Computed values

Tc₂RuAl₂B₂ (Cmmm)
functional: r²SCAN
magnetization M: 0.00 μB per atom

Dy₉Al₅S₂₁ (R3), wavelength: 270, thickness: 2000, diameter: 80, bias: 5, gap: HSE06, bands: semilocal
functional: HSE06, without spin-orbit coupling
remark: 4f levels left out
calculated absorber energy bandgap (Eg) in the photodiode: 3.31 eV

TaON (C2/m)
functional: Boltzmann equation in r2SCAN
coherence fraction κC/(κP + κC) at 300 K from r2SCAN BTE calculations: 4.31 %
max-to-min anisotropy ratio of the phonon thermal conductivity at 300 K from r²SCAN BTE calculations: 1.84
lattice thermal conductivity along the least conductive direction at 300 K (r2SCAN): 6.68 W/mK
average frequency-normalised phonon linewidth at 300 K (Boltzmann transport, r2SCAN): 1.92 %
κl,avg (300 K, phonon BTE, r2SCAN): 8.63 W/mK

SeF6 (R-3)
functional: BSE on r2SCAN
linear dichroism at the F 1s absorption edge: 0.09 Mb
redshift of the first fluorine K-edge peak from the conduction band onset by the Bethe-Salpeter equation: 5.3 eV

Hf₃SiO (Cmcm)
functional: r²SCAN
formation energy from the elements: -1.52 eV/atom

Bi₂SeS₂ (Pnma)
functional: r2SCAN with independent particles and HSE06's gap, where absorption reaches 1 per μm
remark: by direct transitions alone, 0.20 eV above the indirect gap
absorption onset (α = 1 μm⁻¹): 2.09 eV

ordered CuGaTe₁.₅Se₀.₅ (C2)
functional: HSEsol
formation energy from the elements: -0.45 eV/atom

Zr₃Ge₂ (P4/mbm), (310) surface
functional: r²SCAN
work function Φ: 3.78 eV

Ta4MoFe (P4/mmm)
functional: r2SCAN, for the best-conducting or the mean polarisation
remark: above a zero of ε1 at 1.27 eV that is too damped to count
energy of the lowest-lying plasmon mode for the most conducting or the mean polarization: 22.01 eV

Mg₂Ga₂S₅ (P3̄m1), temperature: 300, mass of: Mg, mass: 69.7
functional: Boltzmann equation in r2SCAN+rVV10, with Mg's mass set to 69.7
average lattice thermal conductivity at 300 K (BTE, r2SCAN) with the atomic mass of one element changed: 7.01 W/mK
phonon thermal conductivity κph in the highest-κ direction at 300 K, from the Boltzmann equation with r2SCAN and a modified mass for one element: 9.88 W/mK
κ_lat along the lowest-conductivity axis (T = 300 K, BTE, r²SCAN, mass of one atomic species changed): 1.26 W/mK
lattice thermal conductivity anisotropy κ_max/κ_min at 300 K with one element's mass changed (BTE, r2SCAN): 7.81
κ_lat (avg., isotopically pure, 300 K, r2SCAN-BTE, mass of one element modified): 7.17 W/mK
mean phonon Γ/ω at 300 K (r2SCAN BTE, atomic mass of one species altered): 1.73 %

I-copper tungsten selenide
functional: phonons at Γ and the response to a field (r2SCAN+rVV10)
static permittivity entered in the AMSET transport calculation: 7.6
effective POP energy: 26 meV

Li₃Mg₂Sn₃ (C2/m)
functional: r2SCAN+rVV10, with independent particles
extinction coefficient k of the film at 193 nm: 1.86
Re(ñ) of the film at 193 nm: 0.39